First-principles data

When Co3NiCu2Sn2 (Fmmm, no. 69) is calculated with DFT (PBEsol), the average nearest-neighbor distance around Co (CN = 12) is 2.618 Å.

We ran r2SCAN meta-GGA on CoNi2Pt3Cu6 (C2/m, no. 12) and found that its average nearest-neighbor distance around Co (CN = 12) is 2.567 Å and its average nearest-neighbor distance around Ni (CN = 12) is 2.562 Å.

When Ru2Co2Ni (P2/m, no. 10) is calculated with DFT (PBEsol), the average nearest-neighbor distance around Co (CN = 12) is 2.531 Å and the average nearest-neighbor distance around Ni (CN = 12) is 2.549 Å.

We ran r2SCAN meta-GGA on Nb2Co3Rh3 (Fmmm, no. 69) and found that its average nearest-neighbor distance around Co (CN = 12) is 2.651 Å.

We ran DFT (PBEsol) on Zr3Ir6FeCo2 (C2/m, no. 12) (remark: not the ground state) and found that its average nearest-neighbor distance around Co (CN = 12) is 2.733 Å and its average nearest-neighbor distance around Fe (CN = 12) is 2.740 Å.